First-principles data

Task: estimate the r²SCAN result for MgIr2Si2 (space group Pmmn, #59).
Answer: volume 15 Å³ per atom